We ran HSE06 + spin-orbit coupling on holes in the valence band of layered perovskite Ca₂Nb₂O₇ in P2₁ (remark: The holes are so heavy that they may hop rather than move in bands, which the calculation assumes) and found that its S (600 K, doping 1e+18 cm⁻³) is 784 μV/K, its S (600 K, doping 1e+19 cm⁻³) is 586 μV/K, its S (600 K, doping 1e+20 cm⁻³) is 388 μV/K and its S (600 K, doping 1e+21 cm⁻³) is 190 μV/K. When free carriers (electrons) in Ba₂Bi₂O₂Se₃ in C2/m is calculated with HSE06 + spin-orbit coupling, the S (600 K, doping 1e+18 cm⁻³) is -628 μV/K, the S (600 K, doping 1e+19 cm⁻³) is -430 μV/K, the S (600 K, doping 1e+20 cm⁻³) is -232 μV/K and the S (600 K, doping 1e+21 cm⁻³) is -43 μV/K. We ran HSE06 + spin-orbit coupling on holes in the valence band of t-Te and found that its S (600 K, doping 1e+18 cm⁻³) is 402 μV/K, its S (600 K, doping 1e+19 cm⁻³) is 310 μV/K, its S (600 K, doping 1e+20 cm⁻³) is 188 μV/K and its S (600 K, doping 1e+21 cm⁻³) is 80 μV/K. We ran HSE06 + spin-orbit coupling on free carriers (electrons) in γ-Zn₃(PO₄)₂ and found that its S (600 K, doping 1e+18 cm⁻³) is -480 μV/K, its S (600 K, doping 1e+19 cm⁻³) is -284 μV/K and its S (600 K, doping 1e+20 cm⁻³) is -113 μV/K. When holes in the valence band of BaNb₂V₂O₁₁ in R-3m is calculated with r2SCAN + spin-orbit coupling, the S (600 K, doping 1e+18 cm⁻³) is 739 μV/K, the S (600 K, doping 1e+19 cm⁻³) is 541 μV/K, the S (600 K, doping 1e+20 cm⁻³) is 346 μV/K and the S (600 K, doping 1e+21 cm⁻³) is 180 μV/K. When holes in the valence band of TiSn₉O₂₀ in C2/m is calculated with HSE06 + spin-orbit coupling, the S (600 K, doping 1e+18 cm⁻³) is 637 μV/K, the S (600 K, doping 1e+19 cm⁻³) is 440 μV/K, the S (600 K, doping 1e+20 cm⁻³) is 246 μV/K and the S (600 K, doping 1e+21 cm⁻³) is 80 μV/K. We ran r2SCAN + spin-orbit coupling on holes in the valence band of CdI2-type HfSe₂ (remark: The undoped crystal's own electrons and holes change the coefficient by 10 μV/K or more up to 10¹⁸ per cm³ at 600 K and up to 10¹⁹ at 900 K, and the second set's often at heavier doping and lower temperature too. Those values hang on the gap, and on giving electrons and holes the same relaxation time. r2SCAN usually makes a gap too narrow. HSE06 gives these bands a gap of 0.96 eV) and found that its S (600 K, doping 1e+18 cm⁻³) is 517 μV/K, its S (600 K, doping 1e+19 cm⁻³) is 380 μV/K, its S (600 K, doping 1e+20 cm⁻³) is 197 μV/K and its S (600 K, doping 1e+21 cm⁻³) is 62 μV/K. We ran HSE06 + spin-orbit coupling on holes in Y4MgSe7 in Cm and found that its S (600 K, doping 1e+18 cm⁻³) is 537 μV/K, its S (600 K, doping 1e+19 cm⁻³) is 340 μV/K, its S (600 K, doping 1e+20 cm⁻³) is 160 μV/K and its S (600 K, doping 1e+21 cm⁻³) is 51 μV/K. We ran HSE06 + spin-orbit coupling on holes in Sb4O5Br2 in P21/c and found that its S (600 K, doping 1e+18 cm⁻³) is 595 μV/K, its S (600 K, doping 1e+19 cm⁻³) is 400 μV/K, its S (600 K, doping 1e+20 cm⁻³) is 227 μV/K and its S (600 K, doping 1e+21 cm⁻³) is 103 μV/K. When free carriers (electrons) in Ca(HSeO₃)₂·H₂O in P-1 is calculated with r2SCAN + spin-orbit coupling, the S (600 K, doping 1e+18 cm⁻³) is -672 μV/K, the S (600 K, doping 1e+19 cm⁻³) is -473 μV/K, the S (600 K, doping 1e+20 cm⁻³) is -277 μV/K and the S (600 K, doping 1e+21 cm⁻³) is -92 μV/K. When holes in the valence band of SbAs₃Se₆ in P2₁/m is calculated with r2SCAN + spin-orbit coupling (remark: The undoped crystal's own electrons and holes change the coefficient by 10 μV/K or more up to 10¹⁸ per cm³ at 600 K and up to 10¹⁹ at 900 K, and the second set's often at heavier doping and lower temperature too. Those values, of which some even have their sign reversed, hang on the gap, and on giving electrons and holes the same relaxation time. r2SCAN usually makes a gap too narrow. HSE06 gives these bands a gap of 0.91 eV), the S (600 K, doping 1e+18 cm⁻³) is 497 μV/K, the S (600 K, doping 1e+19 cm⁻³) is 425 μV/K, the S (600 K, doping 1e+20 cm⁻³) is 232 μV/K and the S (600 K, doping 1e+21 cm⁻³) is 67 μV/K. When holes in Pb6S5 in C2/m is calculated with r2SCAN + spin-orbit coupling (remark: The undoped crystal's own electrons and holes change the coefficient by 10 μV/K or more up to 10²⁰ per cm³ at 300 K, up to 10²⁰ at 600 K and up to 10²¹ at 900 K, and the second set's often at heavier doping and lower temperature too. Those values, of which some even have their sign reversed, hang on the overlap, and on giving electrons and holes the same relaxation time. r2SCAN can close a real gap. HSE06 gives these bands no gap), the S (600 K, doping 1e+18 cm⁻³) is -14 μV/K, the S (600 K, doping 1e+19 cm⁻³) is -12 μV/K, the S (600 K, doping 1e+20 cm⁻³) is 2 μV/K and the S (600 K, doping 1e+21 cm⁻³) is 44 μV/K.